First-principles data

formula, space group, system, functional, remark, net spin on the atom (in its Voronoi cell) [electrons]
monoclinic HfO2, P21/c, "Zr on Hf's site next to interstitial O, charge -1, spin 1/2, about C1 symmetry, nucleus: Hf with 8 O at 2.06 to 2.31 Å, 2.1 Å from the atom with the most spin", DD-PBE0 on HSE06 geometries, this charge is never the stable one, -0.015